Computed values

F1 H3 Mg8 N4 (space group R-3m)
functional: optB88-vdW
remark: doubtful: it includes the strain energy of another functional's geometry
energy of mixing from Mg2NF and Mg2NH in the Fd-3m structure: 3.341 meV/atom